Task: estimate the r2SCAN+D3(BJ)-ATM result for the (001) surface of Ca2Pd6Ga in C2/m (17.6 Å film).
Answer: electronic density of states near the Fermi level (within about 0.2 eV) 0.351 states/eV per atom

Q: What does r²SCAN give for neutral Au_Ti in TiAu4Zn3 in No. 123 (32 atoms/cell)?
A: The mean outward displacement of first-shell atoms from the defect site is 0.089 Å and the maximum atomic displacement in the host lattice is 0.092 Å.

Task: estimate the r²SCAN result for Sc6Mn3AlGa2C3 in C2/m.
Answer: mean atomic volume 15.2 Å3/atom

Task: estimate the HSE result for neutral V_Ba (site 2 of 2) in Ba3YHf2O9 in No. 164 (pure-element reservoirs, 30-atom supercell) (remark: doubtful: it includes the strain energy of another functional's geometry).
Answer: formation energy E_f 10.60 eV

Q: What does rev-vdW-DF2 give for Sc5Bi3O4S8 in Imm2?
A: The ΔH_mix relative to Bi2OS2 (P4/nmm) and Sc2OS2 (P4/nmm) is 68.13 meV/atom.

Task: estimate the DFT-LDA result for neutral V_Au (14-fold site) in CaPd4Au8 in No. 12 (26 atoms/cell).
Answer: electronic density of states near the Fermi level (within about 0.4 eV) 0.425 states/eV per atom

Task: estimate the MACE-MPA-0 (machine-learned potential) result for full-Heusler HfPd2Sn.
Answer: bulk modulus B 146 GPa

Task: estimate the r²SCAN result for the (11-20) surface of Pd2AuTe6 in P-31m (14.2 Å film).
Answer: electronic density of states near the Fermi level (within about 0.2 eV) 0.331 states/eV per atom

Q: What does rev-vdW-DF2 give for a neutral Ti vacancy in TiRh2Pd in P4/mmm (32-atom cell)?
A: The electronic density of states near the Fermi level (within about 0.4 eV) is 0.948 states/eV per atom.

Q: What does DD-RSH-CAM give for ordered MgS0.2Te0.8 in No. 119?
A: The theoretical band gap E_g is 3.51 eV.

Q: What does PET-MAD-S 1.6 (machine-learned potential) give for a (10-11)-oriented surface of MgCu6Zn6 in No. 191 (t_film = 11.4 Å)?
A: The γ_surf is 1.41 J/m².

Q: What does HISS give for Sc2Co3Ga in No. 194 (remark: doubtful: it relaxed to a cell whose proportions differ from the given one's by over 8%)?
A: The electronic density of states near the Fermi level (within about 0.4 eV) is 0.396 states/eV per atom.

Task: estimate the HSE result for a (110) film of LaSc2Al3 (about 12 Å thick (on the ordered crystal's own axes)).
Answer: E_vac − E_F 3.46 eV

Task: estimate the r²SCAN result for K_Cs (10-fold site) in Cs3MnF7 in No. 127 (sublattice concentration 1/12).
Answer: a 8.294 Å, c 6.182 Å, average bond length at the dopant site (10 nearest neighbors) 2.983 Å and volumetric strain based on volume per atom -1.849 %

Task: estimate the HSE result for Ti_Sc in Sc3RuGa3Ge2 in No. 157 (sublattice concentration 1/9).
Answer: electronic density of states near the Fermi level (within about 0.4 eV) 0.204 states/eV per atom

Task: estimate the GGA-PBEsol result for a (0001)-oriented surface of hexagonal potassium bismuthide in No. 194 (t_film = 21.7 Å).
Answer: γ_surf 0.19 J/m²